{"formula": "the reaction SiH2OC(CH3)(CHC(CH3)(O))* → acac* + SiH2* on Co/Si-terminated CoSi2(110)", "case": "acac: acetylacetonate", "xc": "rev-vdW-DF2", "O–Si distance in the transition state, breaking bond [Å]": 2.55, "transition-state imaginary-mode wavenumber with immobile slab atoms, sign dropped [cm-1]": 130, "total net Bader charge of the adsorbed species in the TS geometry [e]": -1.79, "ZPE correction to E_a,fwd [eV]": -0.04}